DFT results

Si(100)-2×1 saturated with one NH$_{2}$ and one H per dimer (NH$_{2}$ groups aligned on one side of the row), band of the symmetric N-H stretch of NH2 bonded to Si (2 modes per cell) at the reacting site after the step N-H* + HfCl4 → N-HfCl3* + HCl, simulation cell of 1.2 nm²; rev-vdW-DF2 (remark: the product may have lower forms); ω$_{harm}$ (intensity-weighted mean): 3381 cm⁻¹
β-phase Si$_{3}$N$_{4}$ (0001) surface with areal densities of 6.0 NH$_{2}$/nm² and 6.0 NH/nm², band of the Si-N stretch of NH2 bonded to Mo and Si (mixed with the motion of the slab's own bonds; one mode per cell) at the reacting site after the step Mo(CO)6 → Mo(CO)5* + CO, simulation cell of 1.5 nm²; r2SCAN+rVV10 (remark: such values missed their lab check in r2SCAN+rVV10; the product may have lower forms); harmonic normal-mode frequency: 786 cm⁻¹
α-cristobalite SiO$_{2}$(101) with a single-silanol density of 4.9 nm⁻², band of the Si-O stretch of OH bonded to Hf and Si (mixed with the motion of the slab's own bonds; one mode per cell) at the reacting site before the step O-HfCl3* + H2S → O-HfCl2(SH)* + HCl (earlier: HfCl4 binds at O-H and loses Cl as HCl), simulation cell of 1.6 nm²; rev-vdW-DF2 (remark: such values missed their lab check in r2SCAN+rVV10; less sure, as it couples to atoms that were held); harmonic normal-mode frequency: 800 cm⁻¹
surface-hydroxylated α-Al$_{2}$O$_{3}$(0001) with bridge-bonded OH at an areal density of 15.3 nm⁻², band of the O-H stretch of weakly hydrogen-bonded OH bonded to two Al (3 modes per cell) at the reacting site after the step O-H* + HfCl4 → O-HfCl3* + HCl, simulation cell of 1.4 nm²; DFT-PBEsol (remark: such values missed their lab check in r2SCAN+rVV10; the product may have lower forms); ω$_{harm}$ (intensity-weighted mean): 3541 cm⁻¹
OH-covered monoclinic HfO$_{2}$($\bar{1}$11) (2.3 terminal OH nm⁻², 2.3 bridging OH nm⁻²), band of the bend of OH bonded to two Hf (the higher in wavenumber of 2 such; one mode per cell) at the reacting site before the step OH* + aniline → NHPh* + H2O, simulation cell of 1.3 nm²; r2SCAN+rVV10 (remark: such values missed their lab check in r2SCAN+rVV10); harmonic normal-mode frequency: 1088 cm⁻¹; harmonic wavenumber with deuterium substituted for hydrogen: 789 cm⁻¹
wurtzite GaN (P63mc), Ge on Ga's site next to interstitial N, charge 0, Cs symmetry, local vibrational mode: the 3rd highest of 5; DFT-r2SCAN; mode frequency (harmonic): 858 cm⁻¹; localised-mode wavenumber in the harmonic approximation for ¹⁵N rather than ¹⁴N on the defect's N site: 833 cm⁻¹